Computed values

According to rev-vdW-DF2, the band of the O-H stretch of weakly hydrogen-bonded OH bonded to Si (the lower in wavenumber of 2 such; 2 modes per cell) at the reacting site before the step O-H* + HfCp(NMe2)3 → O-Hf(C5H5)(NMe2)2* + HNMe2 on α-cristobalite SiO2(101) with 4.9 single silanols per nm² (1.6 nm² cell) (remark: such values missed their lab check in r2SCAN+rVV10) has an intensity-weighted band center in the harmonic approximation of 3539 1/cm. According to r²SCAN, hafnium-site strontium next to oxygen-site carbon (SrHf–CO) in polar orthorhombic hafnium(IV) oxide in Pca21 (charge -2, at a 4-fold site of O, C1 symmetry, local vibrational mode: the only one, an asymmetric Hf-C-Hf stretch) (remark: its lab check passed, but had no case like this) has a wave number within the harmonic approximation of 896 1/cm and an ω_harm (¹²C → ¹³C at the defect's C) of 865 1/cm. According to r2SCAN+rVV10, the band of the rock of CH3 bonded to C (mixed with the twist of CH2 bonded to C and Ir; twist of CH2 bonded to C and Zn; the highest in wavenumber of 3 such; 2 modes per cell) at the reacting site before the step ZnEt* → Zn* + Et* (earlier: ZnEt2 dissociates at its bond to Et) on adsorbate-free Ir(111) (1.0 nm² cell) (remark: such values missed their lab check in r2SCAN+rVV10; noisy force constants) has an intensity-weighted band center in the harmonic approximation of 1233 1/cm and a harmonic wavenumber with deuterium substituted for hydrogen of 968 1/cm. According to r2SCAN+rVV10, the band of the antisymmetric Mo-F stretch of F bonded to Mo and Ru (the higher in wavenumber of 2 such; one mode per cell) at the reacting site after the step MoF6 → MoF5* + F* on adsorbate-free Ru(0001) (1.0 nm² cell) (remark: such values missed their lab check in r2SCAN+rVV10; the product may have lower forms) has a wave number (harmonic) of 458 1/cm. According to HSE06 at r2SCAN's lattice, oxygen-site nitrogen next to oxygen-site nitrogen (NO–NO) in rhombohedral lanthanum aluminium oxide in R-3c (charge +3, C1 symmetry, local vibrational mode: the only one, mainly a stretch of N-N) (remark: its lab check passed, but had no case like this) has a wave number within the harmonic approximation of 1992 1/cm. At the RPBE at r2SCAN's lattice level, lanthanum-site hafnium next to lanthanum-site aluminum (HfLa–AlLa) in hexagonal lanthanum sesquioxide (charge -1, C1 symmetry, local vibrational mode: the 3rd highest of 4 found about its light atoms, mostly of atoms other than the defect's Al) (remark: its lab check passed, but had no case like this) shows a wave number within the harmonic approximation of 642 1/cm. According to r2SCAN+rVV10, the band of the skeletal bend at CH bonded to two C and two Mo (mixed with the skeletal bend at C bonded to two C and two Mo; the higher in wavenumber of 2 such; one mode per cell) at the reacting site after the step C5H5* → C5H4* + H* (earlier: Cp is adsorbed alone) on bare Mo(110) (1.1 nm² cell) (remark: such values missed their lab check in r2SCAN+rVV10; the product may have lower forms) has a wave number (harmonic) of 630 1/cm. At the rev-vdW-DF2 level, the band of the bend of NH bonded to two Si (the lower in wavenumber of 2 such; one mode per cell) at the reacting site after the step N-H* + N-Hf(NH2)3* → (N)2Hf(NH2)2* + NH3 (earlier: HfCl4 binds at N-H and loses Cl as HCl, then NH3 replaces the grafted group's Cl with NH2, releasing HCl (three times)) on β-Si3N4(0001) functionalized with NH2 at 6.0/nm² and NH at 6.0/nm² (1.5 nm² cell) (remark: such values missed their lab check in r2SCAN+rVV10; the product may have lower forms; less sure, as it couples to atoms that were held) shows a wave number (harmonic) of 694 1/cm. According to PBEsol at r2SCAN's lattice, gallium-site tin next to arsenic-site carbon (SnGa–CAs) in GaAs (gallium monoarsenide) (charge 0, C3v symmetry, local vibrational mode: the highest of 2, 2-fold degenerate) has an ω_harm (64-site cell, 1 k-point) of 558 1/cm. At the r²SCAN level, Li on Ga's site next to Sn on Ga's site in wurtzite GaN in P63mc (charge -1, Cs symmetry, local vibrational mode: the 7th highest of 9, in a phonon gap) (remark: its lab check passed, but had no case like this) shows a wave number within the harmonic approximation of 429 1/cm and an ω_harm (⁶Li substituted for ⁷Li at the defect Li) of 437 1/cm. According to rev-vdW-DF2, the band of the bend of OH bonded to two Al (the 4th highest in wavenumber of 4 such; one mode per cell) at the reacting site after the step O-H* + HfCl4 → O-HfCl3* + HCl on OH-terminated amorphous Al2O3 (7.2 OH nm⁻²) (1.1 nm² cell) (remark: such values missed their lab check in r2SCAN+rVV10; one small patch, and a learned potential made the glass; other bonds also changed, which the equation doesn't show; the product may have lower forms) has a wave number (harmonic) of 726 1/cm. At the RPBE at r2SCAN's lattice level, B on Ge's site next to Sb on Si's site in zinc-blende SiGe in F-43m (an ordered alloy, charge 0, C3v symmetry, local vibrational mode: the highest of 3, 2-fold degenerate) shows an ω_harm (64-site cell, 1 k-point) of 643 1/cm. According to r²SCAN, a hydrogen interstitial defect next to sulfur-site selenium (H_{i}–Se_{S}) in molybdenite (moly disulfide) in P63/mmc (2H polytype, at the measured lattice, charge -1, Cs symmetry, local vibrational mode: the highest of 3, mainly a stretch of S-H) (remark: rough, as the stretch pulls hard on its neighbours) has a wave number within the harmonic approximation of 1777 1/cm, a harmonic vibrational frequency of the deuterated defect (H → D) of 1271 1/cm and a harmonic vibrational wavenumber after ³²S → ³⁴S substitution of one S atom 1.44 Å from the H of the defect of 1776 1/cm. At the PBEsol at r2SCAN's lattice level, C on O's site next to Sr on Zr's site in monoclinic ZrO2 in P21/c (charge +2, at a 3-fold site of O, C1 symmetry, local vibrational mode: the highest of 3) (remark: its lab check passed, but had no case like this; the structure may be metastable in r2SCAN) shows a wave number within the harmonic approximation of 1279 1/cm. At the RPBE at r2SCAN's lattice level, indium-site tin next to oxygen-site nitrogen (SnIn–NO) in c-diindium trioxide (charge +1, C1 symmetry, local vibrational mode: the only one) (remark: its lab check passed, but had no case like this; may lie within the host's longitudinal optical band) shows a wave number within the harmonic approximation of 645 1/cm. According to r²SCAN, arsenic-site carbon (CAs) in AlAs (aluminium arsenide) (charge -1, Td symmetry, local vibrational mode: the 2nd highest of 4, mostly of atoms other than the defect's C, 3-fold degenerate, in a phonon gap) (remark: its lab check passed, but had no case like this) has a wave number within the harmonic approximation of 310 1/cm and an ω_harm (64-site cell, 1 k-point) of 310 1/cm. According to GGA-PBEsol, the band of the C-H stretch of CH2 bonded to C and two Rh (mixed with the C-H stretch of CH3 bonded to C; the higher in wavenumber of 2 such; one mode per cell) at the reacting site before the step Et* + H* → C2H6 (earlier: C2H6 dissociates at a bond to H) on bare Rh(111) (1.0 nm² cell) (remark: such values missed their lab check in r2SCAN+rVV10) has a wave number (harmonic) of 2939 1/cm. According to r²SCAN, germanium-site silicon next to germanium-site silicon (SiGe–SiGe) in α-quartz germanium(IV) oxide (charge 0, C1 symmetry, local vibrational mode: the 9th highest of 16, in a phonon gap) (remark: its lab check passed, but had no case like this) has a wave number within the harmonic approximation of 665 1/cm, a mode wavenumber in the harmonic approximation when both Si atoms in the defect are ³⁰Si rather than ²⁸Si of 656 1/cm and a harmonic wavenumber after ¹⁶O → ¹⁸O isotopic substitution of one oxygen atom 1.63 Å from the defect's silicon of 657 1/cm. At the rev-vdW-DF2 level, the band of the rock of CH3 bonded to Si (mixed with the antisymmetric Si-C stretch of CH3 bonded to Si; the 3rd highest in wavenumber of 3 such; 2 modes per cell) at the reacting site after the step SiMe3Cl → SiMe3* + Cl* on bare Si(100), with buckled dimers (p(2×2)) (1.2 nm² cell) (remark: the product may have lower forms) shows an intensity-weighted band center in the harmonic approximation of 684 1/cm. According to RPBE, a lithium interstitial defect next to a substitutional aluminum impurity (Li_{i}–Al_{Ge}) in Ge (germanium) (at the measured lattice, charge 0, C3v symmetry, local vibrational mode: the 3rd highest of 4, 2-fold degenerate) has an ω_harm (64-site cell, 1 k-point) of 345 1/cm. According to PBEsol at r2SCAN's lattice, yttrium-site aluminum (AlY) in cubic yttrium sesquioxide in Ia-3 (charge 0, C2 symmetry, local vibrational mode: the only one found about its light atoms, mostly of atoms other than the defect's Al) (remark: its lab check passed, but had no case like this; may lie within the host's longitudinal optical band) has a wave number within the harmonic approximation of 606 1/cm. At the PBEsol at r2SCAN's lattice level, a hydrogen interstitial defect next to a vacancy on the arsenic sublattice (H_{i}–V_{As}) in c-boron monoarsenide (charge +1, C3v symmetry, local vibrational mode: the highest of 3 found about its light atoms, mainly a stretch of B-H) shows an ω_harm (64-site cell, 1 k-point) of 2344 1/cm. According to r²SCAN, a phosphorus-on-indium antisite next to phosphorus-site oxygen (PIn–OP) in InP (indium monophosphide) (charge +3, C3v symmetry, local vibrational mode: the 3rd highest of 5 found about its light atoms) (remark: may lie within the host's longitudinal optical band) has a wave number within the harmonic approximation of 361 1/cm, an ω_harm (64-site cell, 1 k-point) of 359 1/cm and a harmonic vibrational frequency with ¹⁸O substituted for ¹⁶O at the defect O atom of 359 1/cm. According to RPBE at r2SCAN's lattice, zinc-site silicon next to zinc-site silver (SiZn–AgZn) in ZnO (zinc monoxide) (charge +2, C1 symmetry, local vibrational mode: the 2nd highest of 4) (remark: its lab check passed, but had no case like this) has a wave number within the harmonic approximation of 816 1/cm. At the r²SCAN level, a hydrogen interstitial defect next to titanium-site magnesium (H_{i}–Mg_{Ti}) in antiferrodistortive strontium titanium trioxide (charge -1, Cs symmetry, local vibrational mode: the highest of 3, mainly a stretch of O-H) (remark: the perfect host has unstable modes in r2SCAN; rough, as the stretch pulls hard on its neighbours) shows a wave number within the harmonic approximation of 3485 1/cm, a harmonic vibrational frequency of the deuterated defect (H → D) of 2538 1/cm and a harmonic wavenumber after ¹⁶O → ¹⁸O isotopic substitution of one oxygen atom 0.97 Å from the defect's hydrogen of 3473 1/cm. According to r²SCAN, tungsten-site niobium next to sulfur-site nitrogen (NbW–NS) in 2H-tungsten(IV) sulfide (2H polytype, at the measured lattice, charge 0, Cs symmetry, local vibrational mode: the 3rd highest of 5) has a wave number within the harmonic approximation of 591 1/cm and a harmonic wavenumber after ¹⁴N → ¹⁵N isotopic substitution at the defect N atom of 572 1/cm. According to PBEsol at r2SCAN's lattice, magnesium-site sodium next to magnesium-site boron (NaMg–BMg) in MgO (magnesium monoxide) (charge -1, Cs symmetry, local vibrational mode: the 3rd highest of 3) (remark: its lab check passed, but had no case like this; may lie within the host's longitudinal optical band) has a wave number within the harmonic approximation of 762 1/cm. At the GGA-PBEsol level, the band of the bend of OH bonded to two Zn (the lower in wavenumber of 2 such; one mode per cell) at the reacting site after the step O-H* + MoO2Cl2 → O-MoO2Cl* + HCl on OH-terminated amorphous InGaZnO4 (6.9 OH nm⁻²) (1.2 nm² cell) (remark: such values missed their lab check in r2SCAN+rVV10; one small patch, and a learned potential made the glass; the product may have lower forms) shows a wave number (harmonic) of 636 1/cm.